an extra Al atom in amorphous MgSiO3, Fermi level at mid-gap / PBEsol on r2SCAN geometries (remark: not checked against measurements; a learned potential made the glass) / energetically favoured charge state: 3 e
interstitial Rb in amorphous Si3N4, Fermi level in the centre of the gap / DFT (r2SCAN) (remark: not checked against measurements; a learned potential made the glass; the guest binds to a flaw of the glass in some cells) / energetically favoured charge state: 1 e
single Na impurity in organosilicate low-k glass (SiCOH) with one methyl group for each three Si, Fermi level in the centre of the gap / r2SCAN+rVV10 on r2SCAN geometries (remark: not checked against measurements; the glass is a bond-switching model) / energetically favoured charge state: 1 e
single Ca interstitial in H-free a-SiOC containing 9% C, Fermi level in the centre of the gap / PBEsol on r2SCAN geometries (remark: not checked against measurements; the glass is a bond-switching model) / energetically favoured charge state: 2 e
an extra Be atom in amorphous Al2O3, Fermi level at mid-gap / HSE06 on r2SCAN geometries (remark: not checked against measurements; a learned potential made the glass) / energetically favoured charge state: 2 e
SiC [P63mc], Mo on Si's site at the Si core of the basal 90° Shockley partial, 4H polytype, Burgers vector 1/3⟨1-100⟩, line along ⟨11-20⟩, glide plane (0001), core structure: glide set, with the double-period reconstruction, one defect per 12.3 Å of line / HSE06 on r2SCAN geometries (remark: not checked against measurements) / most stable charge state at the dislocation core with the Fermi level at mid-gap: 0.00 e / most stable charge state in the bulk with the Fermi level at mid-gap: 0.00 e / (+1/0) transition level above the bulk valence band maximum for the defect at the dislocation core: 1.30 eV / (0/-1) transition level above the bulk valence band maximum for the defect at the dislocation core: 2.62 eV / charge transition level ε(+2/+1) in the bulk, relative to the VBM: 0.54 eV / charge transition level ε(+1/0) in the bulk, relative to the VBM: 1.19 eV
gallium(III) nitride [P63mc], B substituting for Ga at an undissociated basal screw dislocation, Burgers vector 1/3⟨11-20⟩, line along ⟨11-20⟩, core structure: shuffle set, in the middle of a six-membered ring, one defect per 12.7 Å of line / HSE06 on r2SCAN geometries (remark: not checked against measurements) / most stable charge state at the dislocation core with the Fermi level at mid-gap: 0.00 e / most stable charge state in the bulk with the Fermi level at mid-gap: 0.00 e / (+1/0) transition level above the bulk valence band maximum for the defect at the dislocation core: 1.14 eV
elemental silicon [Fd-3m], B interstitial at the perfect screw dislocation, Burgers vector 1/2⟨110⟩, line along ⟨110⟩, core structure: glide set, reconstructed with a double period, one defect per 15.4 Å of line / HSE06 on r2SCAN geometries (remark: not checked against measurements) / most stable charge state at the dislocation core with the Fermi level at mid-gap: -1 e / most stable charge state in the bulk with the Fermi level at mid-gap: 1 e / (+1/-1) transition level above the bulk valence band maximum for the defect at the dislocation core: 0.31 eV / charge transition level ε(+1/-1) in the bulk, relative to the VBM: 0.89 eV
interstitial Co in amorphous TiO2, Fermi level in the centre of the gap / DD-PBE0 on r2SCAN geometries (remark: not checked against measurements; a learned potential made the glass) / energetically favoured charge state: 2 e
interstitial Mo in amorphous Nb2O5, Fermi level in the centre of the gap / r2SCAN+rVV10 on r2SCAN geometries (remark: not checked against measurements; a learned potential made the glass) / energetically favoured charge state: 6 e
interstitial Mg in amorphous MgSiO3, Fermi level in the centre of the gap / HSE06 on r2SCAN geometries (remark: not checked against measurements; a learned potential made the glass) / energetically favoured charge state: 2 e
interstitial Zn in amorphous Si3N4, Fermi level in the centre of the gap / PBEsol on r2SCAN geometries (remark: not checked against measurements; a learned potential made the glass; no lower charge was tried; the guest binds to a flaw of the glass in some cells) / energetically favoured charge state: 0.00 e
interstitial Ru in amorphous AlN, Fermi level in the centre of the gap / DFT (r2SCAN) (remark: not checked against measurements; a learned potential made the glass) / energetically favoured charge state: 0.00 e
an extra Rh atom in hydrogenated amorphous silicon nitride (SiN:H) with 20% H, Fermi level at mid-gap / DD-PBE0 on r2SCAN geometries (remark: not checked against measurements; the glass is a bond-switching model; no lower charge was tried) / energetically favoured charge state: -1 e
interstitial Cu in amorphous GeSe2, Fermi level in the centre of the gap / HSE06 on r2SCAN geometries (remark: not checked against measurements; a learned potential made the glass; no lower charge was tried; the guest binds to a flaw of the glass in some cells) / energetically favoured charge state: -1 e
interstitial In in amorphous InGaZnO4, Fermi level in the centre of the gap / r2SCAN+rVV10 on r2SCAN geometries (remark: not checked against measurements; a learned potential made the glass) / energetically favoured charge state: 3 e